Crystal & Symmetry & System & Theory & Result \\
\hline
MgCd$_{2}$ZnTe$_{4}$ & I$\bar{4}$, No. 82 & - & DFT-r2SCAN & largest eigenvalue of κ$_{lat}$ (r2SCAN, phonon BTE, T = 300 K) 5.13 W/m-K; lattice thermal conductivity enhancement on isotopic purification at 300 K (r2SCAN) 1.6 % \\
β-Ga$_{2}$O$_{3}$ & C2/m, No. 12 & - & DFT-r2SCAN & largest eigenvalue of κ$_{lat}$ (r2SCAN, phonon BTE, T = 300 K) 22.23 W/m-K; lattice thermal conductivity enhancement on isotopic purification at 300 K (r2SCAN) 1.0 % \\
Zn$_{2}$GeS$_{4}$ & I$\bar{4}$, No. 82 & temperature: 300 & DFT-r2SCAN & largest eigenvalue of κ$_{lat}$ (r2SCAN, phonon BTE, T = 300 K) 11.48 W/m-K; lattice contribution to the thermal conductivity at 300 K (directional average, single isotope per element, r2SCAN + BTE) 11.65 W/m-K; Γ$_{4ph}$/Γ$_{total}$ of heat-carrying phonons at 300 K (r2SCAN, BTE) 6.5 %; phonon mean-free-path at a normalised accumulated thermal conductivity of 0.5 at 300 K (Peierls–Boltzmann equation, r²SCAN) 148.3 nm; r2SCAN phonon thermal conductivity in the a direction at 300 K from Boltzmann transport theory 11.48 W/m-K; b-axis lattice thermal conductivity at 300 K from the Boltzmann transport equation with r2SCAN 11.48 W/m-K \\
antiperovskite Sr$_{3}$BiN & - & - & DFT-r2SCAN & largest eigenvalue of κ$_{lat}$ (r2SCAN, phonon BTE, T = 300 K) 2.86 W/m-K \\
chalcopyrite LiGaTe$_{2}$ & I$\bar{4}$2d, No. 122 & - & DFT-r2SCAN & largest eigenvalue of κ$_{lat}$ (r2SCAN, phonon BTE, T = 300 K) 8.14 W/m-K \\
hawleyite (CdS) & - & - & DFT-r2SCAN & largest eigenvalue of κ$_{lat}$ (r2SCAN, phonon BTE, T = 300 K) 15.20 W/m-K \\
Th3N4 & R-3m & - & DFT-r2SCAN & largest eigenvalue of κ$_{lat}$ (r2SCAN, phonon BTE, T = 300 K) 5.92 W/m-K \\
Lu$_{4}$Zr$_{3}$O$_{12}$ & P$\bar{1}$, No. 2 & - & DFT-r2SCAN & largest eigenvalue of κ$_{lat}$ (r2SCAN, phonon BTE, T = 300 K) 5.63 W/m-K \\
AlSiCN & P3m1, No. 156 & - & DFT-r2SCAN & largest eigenvalue of κ$_{lat}$ (r2SCAN, phonon BTE, T = 300 K) 334.45 W/m-K \\
CsK$_{2}$SnTe$_{3}$ & P2$_{1}$/c, No. 14 & - & r2SCAN+rVV10 & largest eigenvalue of κ$_{lat}$ (r2SCAN, phonon BTE, T = 300 K) 0.25 W/m-K \\
CdZn$_{2}$Te$_{3}$ & Cc, No. 9 & - & DFT-r2SCAN & largest eigenvalue of κ$_{lat}$ (r2SCAN, phonon BTE, T = 300 K) 6.31 W/m-K \\
MgZn$_{2}$Te$_{3}$ & Cc, No. 9 & - & r2SCAN+rVV10 & largest eigenvalue of κ$_{lat}$ (r2SCAN, phonon BTE, T = 300 K) 12.36 W/m-K \\
Ca$_{5}$Bi$_{6}$O$_{8}$Cl$_{12}$ & Immm, No. 71 & - & DFT-r2SCAN & largest eigenvalue of κ$_{lat}$ (r2SCAN, phonon BTE, T = 300 K) 1.92 W/m-K \\
AgCuCdSiTe4 & I-4 & - & r2SCAN+rVV10 & largest eigenvalue of κ$_{lat}$ (r2SCAN, phonon BTE, T = 300 K) 2.06 W/m-K \\
BiRhS & P2$_{1}$3, No. 198 & - & r2SCAN+rVV10 & largest eigenvalue of κ$_{lat}$ (r2SCAN, phonon BTE, T = 300 K) 29.06 W/m-K \\
orthorhombic Bi$_{2}$WO$_{6}$ & Pca2$_{1}$, No. 29 & temperature: 300 & DFT-r2SCAN & largest eigenvalue of κ$_{lat}$ (r2SCAN, phonon BTE, T = 300 K) 2.39 W/m-K; lattice contribution to the thermal conductivity at 300 K (directional average, single isotope per element, r2SCAN + BTE) 1.97 W/m-K; Γ$_{4ph}$/Γ$_{total}$ of heat-carrying phonons at 300 K (r2SCAN, BTE) 12.0 %; phonon mean-free-path at a normalised accumulated thermal conductivity of 0.5 at 300 K (Peierls–Boltzmann equation, r²SCAN) 2.9 nm; r2SCAN phonon thermal conductivity in the a direction at 300 K from Boltzmann transport theory 2.27 W/m-K; b-axis lattice thermal conductivity at 300 K from the Boltzmann transport equation with r2SCAN 1.22 W/m-K \\
Cd$_{3}$BeTe$_{4}$ & I$\bar{4}$2m, No. 121 & temperature: 300 & DFT-r2SCAN & largest eigenvalue of κ$_{lat}$ (r2SCAN, phonon BTE, T = 300 K) 4.61 W/m-K; lattice contribution to the thermal conductivity at 300 K (directional average, single isotope per element, r2SCAN + BTE) 4.45 W/m-K; Γ$_{4ph}$/Γ$_{total}$ of heat-carrying phonons at 300 K (r2SCAN, BTE) 19.6 %; phonon mean-free-path at a normalised accumulated thermal conductivity of 0.5 at 300 K (Peierls–Boltzmann equation, r²SCAN) 106.0 nm; r2SCAN phonon thermal conductivity in the a direction at 300 K from Boltzmann transport theory 4.61 W/m-K; b-axis lattice thermal conductivity at 300 K from the Boltzmann transport equation with r2SCAN 4.61 W/m-K \\
MgHgZn$_{2}$Se$_{4}$ & I$\bar{4}$2m, No. 121 & - & r2SCAN+rVV10 & largest eigenvalue of κ$_{lat}$ (r2SCAN, phonon BTE, T = 300 K) 2.67 W/m-K \\
BaGeTeO$_{6}$ & P$\bar{6}$c2, No. 188 & - & DFT-r2SCAN & largest eigenvalue of κ$_{lat}$ (r2SCAN, phonon BTE, T = 300 K) 11.78 W/m-K \\
Bi$_{4}$O$_{7}$ & P$\bar{1}$, No. 2 & - & r2SCAN+rVV10 & largest eigenvalue of κ$_{lat}$ (r2SCAN, phonon BTE, T = 300 K) 1.65 W/m-K \\
CdZn$_{4}$Te$_{5}$ & I$\bar{4}$, No. 82 & temperature: 300 & r2SCAN+rVV10 & largest eigenvalue of κ$_{lat}$ (r2SCAN, phonon BTE, T = 300 K) 8.33 W/m-K; lattice contribution to the thermal conductivity at 300 K (directional average, single isotope per element, r2SCAN + BTE) 8.30 W/m-K; Γ$_{4ph}$/Γ$_{total}$ of heat-carrying phonons at 300 K (r2SCAN, BTE) 17.9 %; phonon mean-free-path at a normalised accumulated thermal conductivity of 0.5 at 300 K (Peierls–Boltzmann equation, r²SCAN) 248.9 nm; r2SCAN phonon thermal conductivity in the a direction at 300 K from Boltzmann transport theory 8.33 W/m-K; b-axis lattice thermal conductivity at 300 K from the Boltzmann transport equation with r2SCAN 8.33 W/m-K \\
YV$_{3}$O$_{9}$ & P2$_{1}$/m, No. 11 & - & DFT-r2SCAN & largest eigenvalue of κ$_{lat}$ (r2SCAN, phonon BTE, T = 300 K) 2.87 W/m-K \\
Cu2BeGeTe4 & I-4 & - & DFT-r2SCAN & largest eigenvalue of κ$_{lat}$ (r2SCAN, phonon BTE, T = 300 K) 12.02 W/m-K \\
Cu2AlBSe4 & I-4 & - & DFT-r2SCAN & largest eigenvalue of κ$_{lat}$ (r2SCAN, phonon BTE, T = 300 K) 5.37 W/m-K \\